compound & case & theory & remark & shortest Mo-Si distance (adsorbate Mo, surface Si) [angstrom] & minimum Mo-Mo bond length between adsorbate and surface [angstrom] & shortest Cl-Mo distance (adsorbate Cl, surface Mo) [angstrom] & shortest Cl-Si distance (adsorbate Cl, surface Si) [angstrom] & shortest O-Si distance (adsorbate O, surface Si) [angstrom] & shortest O-Mo distance (adsorbate O, surface Mo) [angstrom] \\
\hline
MoOCl4 adsorbed on Si-terminated Mo3Si(110) precovered with 14.8 H per nm² & 1.35 nm² cell & rev-vdW-DF2 & the layer rearranges into a higher form than its reference, and a lower one may exist; it may split as it lands & 2.50 & 2.53 & 2.52 & 2.19 & 1.67 & 2.17 \\